Computed values

## Ni4BSi [P4/mmm, no. 123]
PBEsol results
electronic density of states near the Fermi level (within about 0.2 eV): 0.326 states/eV per atom

## La2Ru3CoGa4 [P-4m2, no. 115]
HSE06 results
remark: without LO-TO splitting
highest-frequency Γ mode without LO–TO splitting: 283 cm-1

## TiZrSnS6 [R3, no. 146]
BEEF-vdW results
effective mass of electrons: 0.83 m0

## MnAgTl2Te4 [I-42m]
PBEsol results
bulk modulus: 35 GPa

## KReBr6 [R-3, no. 148], -3% biaxial strain in the (0001) plane
r2SCAN results
electronic density of states near the Fermi level (within about 0.2 eV): 0.537 states/eV per atom
electron spin polarization in an energy window around E_F: 99.99 %
largest local magnetic moment (spin contribution): 1.791 μB
E(ε) − E(0): 5.543 meV atom⁻¹
avg. in-plane stress (+ = tension): -0.851 GPa

## C9H8INO2S [P-1, no. 2], at 3 GPa
vdW-DF-cx results
theoretical lowest direct bandgap: 2.744 eV

## SmNiO3 (samarium nickel oxide) [Pm-3m, no. 221]
PBEsol results
net magnetization: 0.94 Bohr magnetons per atom

## BaAgF6 [C2/m, no. 12]
OFR2 results
electronic density of states near the Fermi level (within about 0.2 eV): 0.478 states/eV per atom

## Cr2SnC [R3m, no. 160]
r2SCAN results
net magnetization: 1.22 Bohr magnetons per atom

## La2NiSb [Pnma, no. 62], -2% uniaxial strain along [001]
HSEsol results
electronic density of states near the Fermi level (within about 0.4 eV): 0.579 states/eV per atom
E(ε) − E(0): 1.819 meV atom⁻¹
uniaxial stress (tension positive): -1.131 GPa

## C18H14O2Se2 [P-1, no. 2], +0.75% biaxial strain in the (010) plane
r²SCAN+rVV10+SOC results
remark: doubtful
harmonic mean of the directional hole effective masses: 1.543 m0

## BiOF (bismuth oxide fluoride) [R-3m, no. 166]
SevenNet-0 (machine-learned potential) results
elastic constant C44: 19.73 GPa
Poisson's ratio from the Hill-averaged bulk and shear moduli: 0.295
aggregate compressional wave velocity V_P: 3.240 km/s
polycrystalline shear wave velocity: 1.746 km/s
Θ_D (elastic): 231.1 K